Computed values

We ran transition-state theory with Eckart tunneling on ωB97M-V//ωB97X-D3(BJ) on Ti(OH)2Br2 + H2O → Ti(OH)3Br + HBr (gas-phase protonolysis) (remark: this method missed its lab check on rates) and found that its log₁₀[k∞(100 °C)/(cm³ molec⁻¹ s⁻¹)] is -16.9, its log₁₀[k∞(200 °C)/(cm³ molec⁻¹ s⁻¹)] is -16.2, its log₁₀[k∞(300 °C)/(cm³ molec⁻¹ s⁻¹)] is -15.7 and its log₁₀[k∞(400 °C)/(cm³ molec⁻¹ s⁻¹)] is -15.4.

We ran transition-state theory with Eckart tunneling on PW6B95-D3(BJ)//ωB97X-D3(BJ) on the homogeneous gas-phase conversion of TaBr5 to Ta(N(CH3)2)Br4 by ligand exchange with Al(N(CH3)2)3 releasing Al(N(CH3)2)2Br (remark: not checked against measurements; in ωB97M-V at 300 °C it's limited by collisions, so only an upper bound; overstated, as the saddle lies below the reactants) and found that its log₁₀[k∞(100 °C)/(cm³ molec⁻¹ s⁻¹)] is -9.7, its log₁₀[k∞(200 °C)/(cm³ molec⁻¹ s⁻¹)] is -9.7, its log₁₀[k∞(300 °C)/(cm³ molec⁻¹ s⁻¹)] is -9.6 and its log₁₀[k∞(400 °C)/(cm³ molec⁻¹ s⁻¹)] is -9.6.

We ran transition-state theory with Eckart tunneling on PW6B95-D3(BJ)//ωB97X-D3(BJ) on MoF5I + HI → MoF4I2 + HF (gas-phase protonolysis) (remark: the same calculation in ωB97M-V missed its lab check on rates) and found that its log₁₀[k∞(100 °C)/(cm³ molec⁻¹ s⁻¹)] is -24.5, its log₁₀[k∞(200 °C)/(cm³ molec⁻¹ s⁻¹)] is -22.2, its log₁₀[k∞(300 °C)/(cm³ molec⁻¹ s⁻¹)] is -20.6 and its log₁₀[k∞(400 °C)/(cm³ molec⁻¹ s⁻¹)] is -19.5.

We ran transition-state theory with Eckart tunneling on r2SCAN-D4//ωB97X-D3(BJ) on gas-phase protolytic ligand exchange between RuF5 and CH3CH(CH3)OH forming Ru(CH3CH(CH3)O)F4 and HF (remark: the same calculation in ωB97M-V missed its lab check on rates; in ωB97M-V at 300 °C it's limited by collisions, so only an upper bound; overstated, as the saddle lies below the reactants) and found that its log₁₀[k∞(100 °C)/(cm³ molec⁻¹ s⁻¹)] is -9.5, its log₁₀[k∞(200 °C)/(cm³ molec⁻¹ s⁻¹)] is -9.4, its log₁₀[k∞(300 °C)/(cm³ molec⁻¹ s⁻¹)] is -9.4 and its log₁₀[k∞(400 °C)/(cm³ molec⁻¹ s⁻¹)] is -9.4.

When Sn(N(CH3)2)4 + SiH4 → Sn(N(CH3)2)3(SiH3) + HN(CH3)2 (silylation, gas phase) is calculated with transition-state theory with Eckart tunneling on ωB97M-V//ωB97X-D3(BJ) (remark: not checked against measurements), the log₁₀[k∞(100 °C)/(cm³ molec⁻¹ s⁻¹)] is -28.7, the log₁₀[k∞(200 °C)/(cm³ molec⁻¹ s⁻¹)] is -25.2, the log₁₀[k∞(300 °C)/(cm³ molec⁻¹ s⁻¹)] is -22.9 and the log₁₀[k∞(400 °C)/(cm³ molec⁻¹ s⁻¹)] is -21.2.

We ran transition-state theory with Eckart tunneling on PBE0-D3(BJ)//ωB97X-D3(BJ) on the addition reaction CrO2Cl2 + BCl3 → CrO(BCl2O)Cl3 in the gas phase (remark: not checked against measurements; part of the path wasn't followed, so the barrier may be higher; may be far slower at low pressure) and found that its log₁₀[k∞(100 °C)/(cm³ molec⁻¹ s⁻¹)] is -22.7, its log₁₀[k∞(200 °C)/(cm³ molec⁻¹ s⁻¹)] is -21.1, its log₁₀[k∞(300 °C)/(cm³ molec⁻¹ s⁻¹)] is -20.1 and its log₁₀[k∞(400 °C)/(cm³ molec⁻¹ s⁻¹)] is -19.3.

When the gas-phase abstraction reaction between Nb(N(CH3)2)5 and CH3 producing Nb(CH3NCH2)(N(CH3)2)4 plus CH4 is calculated with transition-state theory with Eckart tunneling on PBE0-D3(BJ)//ωB97X-D3(BJ) (remark: not checked against measurements), the log₁₀[k∞(100 °C)/(cm³ molec⁻¹ s⁻¹)] is -14.8, the log₁₀[k∞(200 °C)/(cm³ molec⁻¹ s⁻¹)] is -14.5, the log₁₀[k∞(300 °C)/(cm³ molec⁻¹ s⁻¹)] is -14.2 and the log₁₀[k∞(400 °C)/(cm³ molec⁻¹ s⁻¹)] is -14.0.

When the gas-phase oxidative addition Rh(EtCp) + CH4 → RhH(EtCp)(CH3) is calculated with transition-state theory with Eckart tunneling on PW6B95-D3(BJ)//ωB97X-D3(BJ) (remark: the same calculation in ωB97M-V missed its lab check on rates; needs a change of spin, so may be far slower; may be far slower at low pressure; a path in another spin may be far faster), the log10(k∞/cm³ molecule⁻¹ s⁻¹) at 100 °C on the singlet surface is -15.3, the log10(k∞/cm³ molecule⁻¹ s⁻¹) at 200 °C on the singlet surface is -14.9, the log10(k∞/cm³ molecule⁻¹ s⁻¹) at 300 °C on the singlet surface is -14.6 and the log10(k∞/cm³ molecule⁻¹ s⁻¹) at 400 °C on the singlet surface is -14.4.

When the gas-phase protolysis Ir(MeCp)(cod) + N2H4 → Ir(NH2NH)(cod) + MeCpH (MeCpH: 1-methylcyclopentadiene, cod: 1,5-cyclooctadiene) is calculated with transition-state theory with Eckart tunneling on PW6B95-D3(BJ)//ωB97X-D3(BJ) (remark: the same calculation in ωB97M-V missed its lab check on rates), the log₁₀[k∞(100 °C)/(cm³ molec⁻¹ s⁻¹)] is -33.6, the log₁₀[k∞(200 °C)/(cm³ molec⁻¹ s⁻¹)] is -29.7, the log₁₀[k∞(300 °C)/(cm³ molec⁻¹ s⁻¹)] is -27.1 and the log₁₀[k∞(400 °C)/(cm³ molec⁻¹ s⁻¹)] is -25.2.

When the gas-phase reaction Ru(dmbd)(CO)2 + Si(CH3)(OSiH3)3 → Ru(Si(OSiH3)3)(dmbd)(CH3)(CO)2 (second reactant: a molecular model of a methyl; surface modeled: a low-k organosilicate; dmbd: 2,3-dimethylbutadiene) is calculated with transition-state theory with Eckart tunneling on ωB97M-V//ωB97X-D3(BJ) (remark: not checked against measurements; the pair has a much lower bound form, so the molecule may stay on the site instead; part of the path wasn't followed, so the barrier may be higher), the log₁₀[k∞(100 °C)/(cm³ molec⁻¹ s⁻¹)] is -22.4, the log₁₀[k∞(200 °C)/(cm³ molec⁻¹ s⁻¹)] is -21.4, the log₁₀[k∞(300 °C)/(cm³ molec⁻¹ s⁻¹)] is -20.8 and the log₁₀[k∞(400 °C)/(cm³ molec⁻¹ s⁻¹)] is -20.2.

We ran transition-state theory with Eckart tunneling on PW6B95-D3(BJ)//ωB97X-D3(BJ) (ωB97X-V for some structures) on the gas-phase reaction MoOCl4 + Si(OCH3)(OSiH3)3 → Mo(OSi(OSiH3)3)(CH3O)Cl4 (second reactant: a molecular model of a methoxy group; surface modeled: silica) (remark: not checked against measurements) and found that its log₁₀[k∞(100 °C)/(cm³ molec⁻¹ s⁻¹)] is -24.9, its log₁₀[k∞(200 °C)/(cm³ molec⁻¹ s⁻¹)] is -23.3, its log₁₀[k∞(300 °C)/(cm³ molec⁻¹ s⁻¹)] is -22.3 and its log₁₀[k∞(400 °C)/(cm³ molec⁻¹ s⁻¹)] is -21.5.

We ran transition-state theory with Eckart tunneling on PBE0-D3(BJ)//ωB97X-D3(BJ) on Al(CH3)3 + HBr → Al(CH3)2Br + CH4 (gas-phase protonolysis) (remark: the same calculation in ωB97M-V missed its lab check on rates; overstated, as the saddle lies below the reactants) and found that its log₁₀[k∞(100 °C)/(cm³ molec⁻¹ s⁻¹)] is -11.3, its log₁₀[k∞(200 °C)/(cm³ molec⁻¹ s⁻¹)] is -11.6, its log₁₀[k∞(300 °C)/(cm³ molec⁻¹ s⁻¹)] is -11.8 and its log₁₀[k∞(400 °C)/(cm³ molec⁻¹ s⁻¹)] is -11.9.